When a substitutional In impurity at the Si site in 4H-carborundum (No. 186) (Wyckoff position 2b, coordinated by 4 C at an average distance of 1.89 Å, chemical potentials referenced to the elemental phases (Δμi = 0)) is calculated with HSE06 (remark: a lower state may be missing; not checked against measurements), the energy of defect formation with the Fermi level at the gap centre is 3.75 eV, the most stable charge state with the Fermi level at midgap is -1 e, the formation energy (charge 0, Fermi level at VBM) is 4.87 eV and the formation energy (charge -1, Fermi level at VBM) is 5.32 eV.
We ran HSE06 + transition-state theory with r2SCAN prefactors on an O vacancy in amorphous In2O3 (180-atom sample no. 4) (remark: a learned potential made the glass; not checked against measurements; the highest saddle's energy is only estimated) and found that its Ea(D) of the defect (q = +2, 100–400 °C) is 1.14 eV and its log10 of the pre-exponential factor of the diffusion coefficient in cm²/s, q = +2, from 100 to 400 °C is -1.2.